- Cs₂Ag₂Cd₂Te₃Se [C2]: DD-RSH-CAM computed smallest direct gap 2.132 eV